* a 6-atom Mn cluster on bare θ-TaN(0001), ending in Ta, unreacted with the surface: PBEsol (remark: the same calculation in r2SCAN+rVV10 missed its lab check; a larger cell may hold a lower, longer shape; the program warned about an electronic state; its magnetic state differs between methods) flat-lying to heaped or upright conversion energy 1.13 eV